perovskite KMgF3 (Pm-3m) was studied in DFT-r2SCAN, where its theoretical density equals 3.17 g cm⁻³, its decomposition energy (negative if stable) equals -24 meV atom⁻¹ and its crystal binding energy relative to isolated atoms equals 4.62 eV per atom. Experiment gives KMgF3 (Pm-3m) a density of 3.15 g/cm³ (perovskite).